Task: estimate the BEEF-vdW result for a (010)-oriented AgLaSrSTe2 surface (Cmcm) (film 21.6 angstroms in thickness) (remark: doubtful: it includes the strain energy of another functional's geometry).
Answer: E_surf 0.55 J/m²

Q: What does r2SCAN+D3(BJ) give for a free-standing 2D crystal of orthorhombic CuGeO3 (number of layers: 2) (remark: not the ground state)?
A: The net spin moment is 0.20 μB per atom.

Task: estimate the GGA-PBEsol result for a Ga-on-Si substitution (site 6 of 9) in Sn2Si9C (P3m1) (1 in every 27 substituted).
Answer: average DOS within approximately ±0.4 eV of the Fermi level 0.087 states/eV per atom

Q: What does r²SCAN give for a (010)-oriented ZrSc5Sb6 surface (C2/m) (film 6.1 angstroms in thickness)?
A: The average DOS within approximately ±0.2 eV of the Fermi level is 0.596 states/eV per atom.

Q: What does HSEsol give for SnAsTe3 (P21/m)?
A: The computed Eg is 0.00 eV.

Task: estimate the r²SCAN result for a (101)-oriented Pb2Lu surface (I4/mmm) (film 3.6 angstroms in thickness).
Answer: vacuum work function 4.07 eV

Task: estimate the LDA result for Sc2Se2Te (Immm) (remark: doubtful: it includes the strain energy of another functional's geometry).
Answer: formation energy from the elements -1.53 eV/atom

Task: estimate the HSE06+D3(BJ) result for a P-on-S substitution (site 2 of 7) in SnPt3SeS7 (P1) (1 in every 28 substituted).
Answer: computed maximum gap around the Fermi energy 0.860 eV and computed gap between the highest occupied and lowest unoccupied levels 0.000 eV

Task: estimate the GGA-PBEsol result for a neutral vacancy on the Ba sublattice in Pd6Ba2SiAs (R-3m) (30-atom host supercell, chemical potentials taken from the elemental phases).
Answer: E_form 3.69 eV

Task: estimate the HSEsol result for a (001)-oriented Sn2Co4ScGe4 surface (I-42m) (film 12.4 angstroms in thickness) (remark: doubtful: it includes the strain energy of another functional's geometry).
Answer: E_surf 1.66 J/m²

Q: What does r²SCAN give for I substituting for Te (next to 2 Cd and 2 Mg) in Mg3CdTe4 (P-4m2) (1 in 16)?
A: The unit-cell edge length a is 4.621 Å, the c-axis lattice parameter is 13.04 Å, the average nearest-neighbor distance at the 4-coordinate dopant site is 3.020 Å and the atomic volume change ΔΩ/Ω0 is 1.915 %.

Q: What does GGA-PBEsol give for a Rh-on-W substitution in huanzalaite (WMgO4) (1 in every 8 substituted)?
A: The total magnetization of the cell is 3 Bohr magnetons and the maximum local spin moment is 1.108 Bohr magnetons.

Task: estimate the GGA-PBEsol result for Y4N2Br3Cl3 (Cm).
Answer: computed Eg 1.87 eV

Task: estimate the r²SCAN result for the (010) surface of TlNi3O6 (C2/m) (12.7 Å film).
Answer: maximum local spin moment 0.809 Bohr magnetons

Q: What does MACE-MPA-0 (machine-learned potential) give for a P-on-Se substitution (next to 3 In) in SnIn4Se8 (R3m) (1 in every 16 substituted)?
A: The substitutional energy is 1.65 eV.

Q: What does r²SCAN give for a neutral Si-on-Al antisite in CaIrAl4Si2 (P4/mmm) (32-atom cell)?
A: The average DOS within approximately ±0.4 eV of the Fermi level is 0.208 states/eV per atom.